Relaxed structures from a DFT study of atomic H adsorbed on Al-terminated RuAl(100) precovered with 13.6 H per nm²

They can include metastable forms and reference structures, such as a clean host or a free molecule. Learned potentials proposed many of the starting structures, and made any amorphous part.

A slab (Al72H23Ru54), relaxed in rev-vdW-DF2 with the first 72 atoms held:
149
Lattice="12.6974 0 0 0 12.6974 0 0 0 25" pbc="T T F"
Al 0 0 6
Al 4.233 0 6
Al 8.465 0 6
Al 2.116 2.116 6
Al 6.349 2.116 6
Al 10.581 2.116 6
Al 0 4.233 6
Al 4.233 4.233 6
Al 8.465 4.233 6
Al 2.116 6.349 6
Al 6.349 6.349 6
Al 10.581 6.349 6
Al 0 8.465 6
Al 4.233 8.465 6
Al 8.465 8.465 6
Al 2.116 10.581 6
Al 6.349 10.581 6
Al 10.581 10.581 6
Ru 2.116 0 7.496
Ru 6.349 0 7.496
Ru 10.581 0 7.496
Ru 0 2.116 7.496
Ru 4.233 2.116 7.496
Ru 8.465 2.116 7.496
Ru 2.116 4.233 7.496
Ru 6.349 4.233 7.496
Ru 10.581 4.233 7.496
Ru 0 6.349 7.496
Ru 4.233 6.349 7.496
Ru 8.465 6.349 7.496
Ru 2.116 8.465 7.496
Ru 6.349 8.465 7.496
Ru 10.581 8.465 7.496
Ru 0 10.581 7.496
Ru 4.233 10.581 7.496
Ru 8.465 10.581 7.496
Al 0 0 8.993
Al 4.233 0 8.993
Al 8.465 0 8.993
Al 2.116 2.116 8.993
Al 6.349 2.116 8.993
Al 10.581 2.116 8.993
Al 0 4.233 8.993
Al 4.233 4.233 8.993
Al 8.465 4.233 8.993
Al 2.116 6.349 8.993
Al 6.349 6.349 8.993
Al 10.581 6.349 8.993
Al 0 8.465 8.993
Al 4.233 8.465 8.993
Al 8.465 8.465 8.993
Al 2.116 10.581 8.993
Al 6.349 10.581 8.993
Al 10.581 10.581 8.993
Ru 2.116 0 10.489
Ru 6.349 0 10.489
Ru 10.581 0 10.489
Ru 0 2.116 10.489
Ru 4.233 2.116 10.489
Ru 8.465 2.116 10.489
Ru 2.116 4.233 10.489
Ru 6.349 4.233 10.489
Ru 10.581 4.233 10.489
Ru 0 6.349 10.489
Ru 4.233 6.349 10.489
Ru 8.465 6.349 10.489
Ru 2.116 8.465 10.489
Ru 6.349 8.465 10.489
Ru 10.581 8.465 10.489
Ru 0 10.581 10.489
Ru 4.233 10.581 10.489
Ru 8.465 10.581 10.489
Al 4.258 4.2 11.921
Al 12.678 4.225 11.936
Al 10.574 6.329 11.936
Al 2.094 6.353 11.925
Al 0.004 8.442 11.925
Al 4.25 8.494 11.932
Al 2.145 10.598 11.932
Al 10.549 10.607 11.921
Al 0.004 0.02 11.956
Al 8.459 0.004 11.991
Al 2.115 2.099 11.968
Al 6.352 2.111 11.991
Al 10.578 2.12 11.979
Al 8.468 4.23 11.979
Al 6.369 6.352 11.956
Al 8.448 8.464 11.968
Al 6.347 10.582 11.982
Al 4.233 12.696 11.982
Ru 2.121 4.237 13.449
Ru 4.245 6.348 13.41
Ru 10.585 8.469 13.449
Ru 0 10.593 13.411
Ru 10.589 0.008 13.54
Ru 0.003 2.073 13.544
Ru 4.222 2.106 13.543
Ru 6.357 4.241 13.54
Ru 8.422 6.352 13.544
Ru 2.097 8.446 13.508
Ru 8.455 10.57 13.543
Ru 2.112 0.018 13.558
Ru 8.472 2.123 13.552
Ru 10.587 4.238 13.56
Ru 0.016 6.364 13.634
Ru 6.367 8.461 13.558
Ru 4.235 10.584 13.552
Ru 6.343 12.691 13.552
Al 0.066 4.181 14.691
Al 4.196 4.275 14.69
Al 2.23 6.316 14.743
Al 10.53 6.415 14.691
Al 4.203 8.409 14.695
Al 12.664 8.579 14.743
Al 10.624 10.545 14.69
Al 2.061 10.551 14.695
Al 4.229 0.003 14.993
Al 8.463 0 14.968
Al 6.349 2.114 14.967
Al 10.579 2.109 14.989
Al 2.12 2.176 14.984
Al 8.458 4.23 14.989
Al 6.274 6.352 14.979
Al 8.525 8.469 14.984
Al 6.351 10.578 14.993
Al 0.003 12.622 14.979
H 10.574 0.019 15.212
H 2.122 0.071 15.227
H 12.687 1.999 15.215
H 4.24 2.098 15.215
H 8.467 2.118 15.221
H 6.367 4.226 15.212
H 10.627 4.279 15.242
H 8.35 6.338 15.215
H 6.418 8.471 15.227
H 4.233 10.581 15.229
H 8.447 10.589 15.215
H 6.345 12.693 15.221
H 12.618 6.269 15.319
H 2.093 2.25 16.582
H 6.3 2.169 16.559
H 10.651 2.163 16.58
H 8.512 4.303 16.58
H 6.159 6.345 16.575
H 8.599 8.442 16.582
H 6.305 10.525 16.585
H 12.694 12.508 16.576
H 8.518 12.648 16.559
H 4.176 12.654 16.585

A slab (Al72H23Ru54), relaxed in rev-vdW-DF2 with the first 72 atoms held:
149
Lattice="12.6974 0 0 0 12.6974 0 0 0 25" pbc="T T F"
Al 0 0 6
Al 4.233 0 6
Al 8.465 0 6
Al 2.116 2.116 6
Al 6.349 2.116 6
Al 10.581 2.116 6
Al 0 4.233 6
Al 4.233 4.233 6
Al 8.465 4.233 6
Al 2.116 6.349 6
Al 6.349 6.349 6
Al 10.581 6.349 6
Al 0 8.465 6
Al 4.233 8.465 6
Al 8.465 8.465 6
Al 2.116 10.581 6
Al 6.349 10.581 6
Al 10.581 10.581 6
Ru 2.116 0 7.496
Ru 6.349 0 7.496
Ru 10.581 0 7.496
Ru 0 2.116 7.496
Ru 4.233 2.116 7.496
Ru 8.465 2.116 7.496
Ru 2.116 4.233 7.496
Ru 6.349 4.233 7.496
Ru 10.581 4.233 7.496
Ru 0 6.349 7.496
Ru 4.233 6.349 7.496
Ru 8.465 6.349 7.496
Ru 2.116 8.465 7.496
Ru 6.349 8.465 7.496
Ru 10.581 8.465 7.496
Ru 0 10.581 7.496
Ru 4.233 10.581 7.496
Ru 8.465 10.581 7.496
Al 0 0 8.993
Al 4.233 0 8.993
Al 8.465 0 8.993
Al 2.116 2.116 8.993
Al 6.349 2.116 8.993
Al 10.581 2.116 8.993
Al 0 4.233 8.993
Al 4.233 4.233 8.993
Al 8.465 4.233 8.993
Al 2.116 6.349 8.993
Al 6.349 6.349 8.993
Al 10.581 6.349 8.993
Al 0 8.465 8.993
Al 4.233 8.465 8.993
Al 8.465 8.465 8.993
Al 2.116 10.581 8.993
Al 6.349 10.581 8.993
Al 10.581 10.581 8.993
Ru 2.116 0 10.489
Ru 6.349 0 10.489
Ru 10.581 0 10.489
Ru 0 2.116 10.489
Ru 4.233 2.116 10.489
Ru 8.465 2.116 10.489
Ru 2.116 4.233 10.489
Ru 6.349 4.233 10.489
Ru 10.581 4.233 10.489
Ru 0 6.349 10.489
Ru 4.233 6.349 10.489
Ru 8.465 6.349 10.489
Ru 2.116 8.465 10.489
Ru 6.349 8.465 10.489
Ru 10.581 8.465 10.489
Ru 0 10.581 10.489
Ru 4.233 10.581 10.489
Ru 8.465 10.581 10.489
Al 2.146 2.133 11.928
Al 10.559 2.094 11.925
Al 8.45 4.205 11.929
Al 6.327 6.33 11.921
Al 2.111 6.354 11.935
Al 10.602 6.37 11.923
Al 8.484 8.498 11.928
Al 12.675 12.675 11.933
Al 4.275 0 11.979
Al 8.454 0.001 11.982
Al 6.348 2.111 11.987
Al 4.229 4.228 11.982
Al 0.025 4.257 11.952
Al 0.002 8.457 11.988
Al 4.197 8.472 11.968
Al 2.116 10.552 11.967
Al 6.347 10.621 11.979
Al 10.582 10.576 11.982
Ru 0.002 2.14 13.446
Ru 8.464 6.352 13.426
Ru 6.321 8.487 13.425
Ru 2.139 12.674 13.414
Ru 10.609 4.228 13.455
Ru 4.234 6.342 13.531
Ru 8.473 10.598 13.548
Ru 6.346 0.001 13.574
Ru 4.246 2.129 13.558
Ru 8.457 2.109 13.553
Ru 2.101 4.217 13.573
Ru 6.346 4.239 13.583
Ru 12.682 6.33 13.564
Ru 2.116 8.488 13.559
Ru 10.582 8.463 13.584
Ru 4.229 10.579 13.562
Ru 12.689 10.563 13.556
Ru 10.578 12.686 13.559
Al 0.086 0.052 14.678
Al 2.074 2.018 14.702
Al 10.629 2.152 14.691
Al 8.537 4.28 14.693
Al 10.521 6.286 14.717
Al 2.115 6.363 14.683
Al 6.394 6.445 14.697
Al 8.371 8.435 14.688
Al 4.182 -0.001 14.976
Al 6.349 2.1 15.009
Al 4.231 4.226 14.993
Al 12.642 4.163 15.012
Al 0.01 8.465 15.002
Al 4.292 8.476 14.981
Al 6.348 10.535 14.977
Al 2.115 10.649 14.986
Al 10.579 10.583 15.002
Al 8.448 12.695 15.005
H 10.589 0.003 15.236
H 4.252 2.142 15.228
H 8.479 2.118 15.231
H 2.109 4.275 15.25
H 0.036 6.326 15.241
H 4.178 6.331 15.208
H 2.144 8.501 15.234
H 4.227 10.582 15.228
H 8.486 10.609 15.218
H 12.674 10.557 15.225
H 6.322 12.671 15.242
H 6.355 4.256 15.258
H 10.565 8.454 15.261
H 4.127 0.056 16.571
H 8.522 0.051 16.596
H 6.393 2.174 16.601
H 12.695 4.225 16.617
H 4.184 4.295 16.593
H 0.009 8.367 16.597
H 4.261 8.359 16.576
H 6.399 10.481 16.573
H 10.582 10.58 16.599
H 2.059 10.674 16.581

A slab (Al72H22Ru54), relaxed in rev-vdW-DF2 with the first 72 atoms held:
148
Lattice="12.6974 0 0 0 12.6974 0 0 0 25" pbc="T T F"
Al 0 0 6
Al 4.233 0 6
Al 8.465 0 6
Al 2.116 2.116 6
Al 6.349 2.116 6
Al 10.581 2.116 6
Al 0 4.233 6
Al 4.233 4.233 6
Al 8.465 4.233 6
Al 2.116 6.349 6
Al 6.349 6.349 6
Al 10.581 6.349 6
Al 0 8.465 6
Al 4.233 8.465 6
Al 8.465 8.465 6
Al 2.116 10.581 6
Al 6.349 10.581 6
Al 10.581 10.581 6
Ru 2.116 0 7.496
Ru 6.349 0 7.496
Ru 10.581 0 7.496
Ru 0 2.116 7.496
Ru 4.233 2.116 7.496
Ru 8.465 2.116 7.496
Ru 2.116 4.233 7.496
Ru 6.349 4.233 7.496
Ru 10.581 4.233 7.496
Ru 0 6.349 7.496
Ru 4.233 6.349 7.496
Ru 8.465 6.349 7.496
Ru 2.116 8.465 7.496
Ru 6.349 8.465 7.496
Ru 10.581 8.465 7.496
Ru 0 10.581 7.496
Ru 4.233 10.581 7.496
Ru 8.465 10.581 7.496
Al 0 0 8.993
Al 4.233 0 8.993
Al 8.465 0 8.993
Al 2.116 2.116 8.993
Al 6.349 2.116 8.993
Al 10.581 2.116 8.993
Al 0 4.233 8.993
Al 4.233 4.233 8.993
Al 8.465 4.233 8.993
Al 2.116 6.349 8.993
Al 6.349 6.349 8.993
Al 10.581 6.349 8.993
Al 0 8.465 8.993
Al 4.233 8.465 8.993
Al 8.465 8.465 8.993
Al 2.116 10.581 8.993
Al 6.349 10.581 8.993
Al 10.581 10.581 8.993
Ru 2.116 0 10.489
Ru 6.349 0 10.489
Ru 10.581 0 10.489
Ru 0 2.116 10.489
Ru 4.233 2.116 10.489
Ru 8.465 2.116 10.489
Ru 2.116 4.233 10.489
Ru 6.349 4.233 10.489
Ru 10.581 4.233 10.489
Ru 0 6.349 10.489
Ru 4.233 6.349 10.489
Ru 8.465 6.349 10.489
Ru 2.116 8.465 10.489
Ru 6.349 8.465 10.489
Ru 10.581 8.465 10.489
Ru 0 10.581 10.489
Ru 4.233 10.581 10.489
Ru 8.465 10.581 10.489
Al 2.092 2.091 11.925
Al 6.38 2.132 11.928
Al 12.681 4.203 11.929
Al 10.559 6.324 11.917
Al 2.138 6.372 11.922
Al 6.347 6.356 11.937
Al 0.019 8.495 11.925
Al 10.579 10.612 11.931
Al 4.21 12.674 11.935
Al 8.501 0.005 11.973
Al 12.691 0.002 11.979
Al 10.58 2.119 11.98
Al 8.461 4.229 11.986
Al 4.259 4.258 11.95
Al 4.236 8.458 11.989
Al 8.433 8.468 11.966
Al 2.125 10.577 11.978
Al 6.336 10.554 11.961
Ru 4.232 2.143 13.438
Ru 2.143 4.229 13.449
Ru 0 6.349 13.424
Ru 10.558 8.471 13.437
Ru 6.371 12.677 13.421
Ru 10.577 0.016 13.57
Ru 8.48 2.127 13.568
Ru 12.688 2.105 13.564
Ru 6.337 4.219 13.573
Ru 10.578 4.233 13.584
Ru 4.218 6.331 13.563
Ru 8.473 6.349 13.551
Ru 2.118 8.464 13.588
Ru 6.353 8.491 13.57
Ru 0.028 10.596 13.558
Ru 4.223 10.563 13.563
Ru 8.431 10.585 13.552
Ru 2.111 12.685 13.574
Al 4.318 0.06 14.678
Al 6.298 2.023 14.7
Al 2.17 2.159 14.69
Al 0.077 4.281 14.692
Al 2.058 6.282 14.714
Al 6.344 6.361 14.681
Al 10.638 6.418 14.705
Al 12.616 8.417 14.692
Al 10.57 10.543 14.669
Al 8.397 0.009 14.978
Al 12.688 0.005 15.004
Al 10.58 2.111 15.018
Al 4.177 4.163 15.007
Al 8.46 4.227 14.996
Al 4.244 8.459 15.001
Al 8.521 8.479 14.985
Al 2.13 10.581 15.015
Al 6.329 10.657 14.996
H 0.012 2.118 15.243
H 8.484 2.139 15.239
H 4.261 6.324 15.241
H 8.426 6.342 15.23
H 6.379 8.511 15.245
H 0.015 10.59 15.238
H 4.212 10.551 15.232
H 8.432 10.586 15.224
H 10.551 12.676 15.245
H 2.125 0.004 15.253
H 6.34 4.265 15.251
H 10.586 4.252 15.262
H 2.107 8.451 15.265
H 8.425 0.006 16.578
H 10.628 2.169 16.612
H 4.231 4.227 16.614
H 8.419 4.293 16.597
H 4.242 8.363 16.598
H 8.532 8.431 16.588
H 2.118 10.575 16.614
H 6.29 10.68 16.593
H -0.001 12.693 16.603
